DFT results

Within DFT (r2SCAN), a periodically ordered alloy containing 1 Cl_N per 8 N lattice sites in titanium nitride in Fm$\bar{3}$m, cubic (neutral Ti8N7Cl cell of symmetry Fm-3m) (remark: good to about 1 Å³) is found to have a volume change per Cl atom (from the pure host) of 12.2 Å³.